With r2SCAN, we obtain for Fe<sub>5</sub>Mn<sub>3</sub>VMg<sub>6</sub>H<sub>30</sub> (space group P1) a volume of 7.1 A^3/atom.
Calculations on AgBaPO<sub>4</sub> (space group Pnma) with r2SCAN yield a volume of 15.2 A^3/atom.